First-principles data

| Compound | Method | Remark | Result |
|---|---|---|---|
| Fm-3m ZrN(100) on Fm-3m HoAs(100) | r²SCAN+rVV10 | - | work of separation 1.19 J/m²; shortest distance across 2.78 Å; contact potential -1.88 eV |
| Pmmn Cu3Al(001) on Pna21 LiB3O5(210) | r²SCAN+rVV10 | this method failed a lab check: work of separation | work of separation 0.71 J/m² |
| P63/mmc LiO(0001) on P2/c InNbO4(010) | r²SCAN+rVV10 | - | work of separation 0.97 J/m²; shortest distance across 1.85 Å; interface dipole -1.64 eV |
| Mg(0001) on an Al-ended V<sub>2</sub>AlC(0001) (211 MAX type) substrate | r²SCAN+rVV10 | - | work of separation 1.84 J/m²; work of adhesion (at most twice the metal's surface energy) 1.33 J/m²; contact angle 0 degrees; spacing 2.47 Å |
| MoP<sub>2</sub>(010) on top of Cu<sub>2</sub>CdSiSe<sub>4</sub>(110) | r²SCAN+rVV10 | this method failed a lab check: work of separation | work of separation 0.57 J/m² |
| CuTe(001) on top of Mo<sub>5</sub>Ge<sub>3</sub>(100) | r²SCAN+rVV10 | - | work of separation 0.97 J/m²; shortest distance across 2.77 Å; contact potential 0.35 eV |
| IrO<sub>2</sub>(101) on top of monoclinic Al<sub>2</sub>O<sub>3</sub>(100) | r²SCAN+rVV10 | this method failed a lab check: work of separation | work of separation 1.34 J/m² |
| AlP(110) on top of Sr<sub>3</sub>Sn<sub>2</sub>O<sub>7</sub>(100) | r²SCAN+rVV10 | - | work of separation 0.83 J/m²; shortest distance across 1.83 Å; interface dipole 3.38 eV |
| Fm-3m LaS(100) on Pnma Sb2S3(100) | r²SCAN+rVV10 | this method failed a lab check: work of separation | work of separation 1.48 J/m² |
| MgTe<sub>2</sub>(100) on top of tetragonal HfO<sub>2</sub>(001) | r²SCAN+rVV10 | - | work of separation 0.67 J/m²; shortest distance across 2.05 Å; interface dipole 0.23 eV |
| NiGe(101) on top of Na<sub>2</sub>O(111) | r²SCAN+rVV10 | this method failed a lab check: work of separation | work of separation 0.87 J/m² |
| TiAl<sub>3</sub>(001) on top of PrPt<sub>2</sub>(100) | r²SCAN+rVV10 | - | work of separation 3.76 J/m²; shortest distance across 2.59 Å; contact potential 0.08 eV |
| La(111) on YF3(010) (β-YF3 structure) | r²SCAN+rVV10 | this method failed a lab check: a work of adhesion's change between two substrates | work of separation 0.71 J/m²; work of adhesion (at most twice the metal's surface energy) 0.71 J/m²; contact angle 99 degrees |
| MoB(001) on top of Ni(100) | r²SCAN+rVV10 | - | work of separation 5.19 J/m²; shortest distance across 1.99 Å; contact potential -0.38 eV |
| Pnma YF3(111) on P42/mnm SnO2(100) | r²SCAN+rVV10 | - | work of separation 1.45 J/m²; shortest distance across 2.08 Å; interface dipole -0.74 eV |
| HfSi<sub>2</sub>(010) on top of PdSb<sub>2</sub>(110) | r²SCAN+rVV10 | - | work of separation 2.46 J/m²; shortest distance across 2.39 Å; contact potential -0.39 eV |
| Immm RbO(011) on R-3m NaHoS2(0001) | r²SCAN+rVV10 | - | work of separation 0.66 J/m²; shortest distance across 2.15 Å; interface dipole 0.09 eV |
| GdAlO<sub>3</sub>(110) on top of B<sub>6</sub>O(10-11) | r²SCAN+rVV10 | - | work of separation 3.43 J/m²; shortest distance across 1.44 Å; interface dipole -1.76 eV |
| Im-3m W(110) on P63/mmc TiSe(10-10) | r²SCAN+rVV10 | - | work of separation 2.75 J/m²; shortest distance across 2.55 Å; contact potential 1.03 eV |
| Fd-3m Gd2Ti2O7(110) on F-43m GaAs(110) | r²SCAN+rVV10 | - | work of separation 0.52 J/m²; shortest distance across 1.94 Å; interface dipole -1.62 eV |
| Gd<sub>2</sub>Ti<sub>2</sub>O<sub>7</sub>(100) on top of Ag<sub>2</sub>BaSnS<sub>4</sub>(001) | r²SCAN+rVV10 | - | work of separation 0.90 J/m²; shortest distance across 2.52 Å; interface dipole -0.40 eV |
| Pd(001) on Sr2TiO4(001) (K2NiF4 structure) | r²SCAN+rVV10 | this method failed a lab check: a work of adhesion's change between two substrates | work of separation 1.24 J/m²; work of adhesion (at most twice the metal's surface energy) 1.24 J/m²; contact angle 114 degrees |
| Pm-3m YMg(111) on P21/m MoTe2(001) | r²SCAN+rVV10 | - | work of separation 1.40 J/m²; shortest distance across 2.83 Å; contact potential -1.94 eV |
| Im-3m Nb(100) on C2/c BiVO4(010) | r²SCAN+rVV10 | this method failed a lab check: work of separation | work of separation 2.90 J/m² |